B2GP-PLYP-D3(BJ)//ωB97X-D3(BJ) run on dissociative electron ionisation of an isolated RhH(CO)3 molecule into RhH(CO)2⁺, neutral CO and 2 outgoing electrons (remark: not checked against measurements) finished: thermochemical onset at 0 K = 9.83 eV
r2SCAN-D4//ωB97X-D3(BJ) run on gas-phase dissociative ionization e⁻ + NiH(acac) → Ni(acac) + H⁺ + 2 e⁻, acac: acetylacetonato (remark: not checked against measurements) finished: thermochemical onset at 0 K = 16.14 eV
ωB97M-V//ωB97X-D3(BJ) run on the gas-phase dissociative electron attachment e⁻ + InMe2(NHtBu) → InMe(NHtBu) + CH3⁻ (remark: not checked against measurements) finished: thermochemical onset at 0 K = 2.72 eV
B2GP-PLYP-D3(BJ)//ωB97X-D3(BJ) run on electron ionization of gaseous Ir(CO)2(NO) with neutral loss of Ir(CO)2 to leave NO⁺ and 2 free electrons (remark: not checked against measurements) finished: thermochemical onset at 0 K = 11.62 eV
ωB97M-V//ωB97X-D3(BJ) run on O⁻ formation from gaseous ClO2F by electron-induced ion-pair dissociation, leaving ClOF⁺ (remark: not checked against measurements) finished: thermochemical onset at 0 K = 12.19 eV
CCSD(T)//ωB97X-D3(BJ) run on gas-phase dissociative electron attachment e⁻ + iPrOH → (CH3)2COH + H⁻, parent molecule: isopropanol (remark: not checked against measurements) finished: thermochemical onset at 0 K = 3.27 eV
ωB97M-V//ωB97X-D3(BJ) run on gas-phase DEA reaction CF3SF5 + e⁻ → SF4CF3⁻ + F, parent molecule: trifluoromethylsulfur pentafluoride (remark: not checked against measurements) finished: thermochemical onset at 0 K = 0.08 eV
B2GP-PLYP-D3(BJ)//ωB97X-D3(BJ) run on gas-phase electron-impact dissociative ionization WSF3 + e⁻ → F⁺ + WSF2 + 2e⁻ (remark: not checked against measurements) finished: thermochemical onset at 0 K = 22.23 eV
CCSD(T)//ωB97X-D3(BJ) run on gas-phase DEA reaction ZnHI + e⁻ → ZnH + I⁻ (remark: not checked against measurements) finished: thermochemical onset at 0 K = 0.51 eV
r2SCAN-D4//ωB97X-D3(BJ) run on gas-phase dipolar dissociation e⁻ + [NbF5]2 → NbF5⁺ + NbF5⁻ + e⁻ (remark: not checked against measurements) finished: thermochemical onset at 0 K = 12.61 eV
CCSD(T)//ωB97X-D3(BJ) run on gas-phase ion-pair formation e⁻ + SnH3Ph → SnH3⁻ + Ph⁺ + e⁻ (remark: not checked against measurements) finished: thermochemical onset at 0 K = 9.71 eV
ωB97M-V//ωB97X-D3(BJ) run on gas-phase ion-pair formation e⁻ + Si2 → Si⁺ + Si⁻ + e⁻, parent molecule: disilicon (remark: not checked against measurements) finished: thermochemical onset at 0 K = 9.95 eV
B2GP-PLYP-D3(BJ)//ωB97X-D3(BJ) run on gas-phase dissociative ionization e⁻ + Al(C5Me5)Me → Al(C5Me5) + CH3⁺ + 2 e⁻ (remark: not checked against measurements) finished: thermochemical onset at 0 K = 10.82 eV
PBE0-D3(BJ)//ωB97X-D3(BJ) run on gas-phase DEA reaction IrOI2 + e⁻ → IrI2⁻ + O (remark: not checked against measurements; includes a large, rough spin-orbit shift) finished: thermochemical onset at 0 K = 1.18 eV
r2SCAN-D4//ωB97X-D3(BJ) run on gas-phase dissociative ionization e⁻ + CuCp(C2Me2) → Cu(C2Me2)⁺ + Cp + 2 e⁻, C2Me2: 2-butyne (remark: not checked against measurements) finished: thermochemical onset at 0 K = 9.51 eV
CCSD(T)//ωB97X-D3(BJ) run on gas-phase electron-impact dissociative ionization IrF2Cl + e⁻ → Cl⁺ + IrF2 + 2e⁻ (remark: not checked against measurements) finished: thermochemical onset at 0 K = 15.40 eV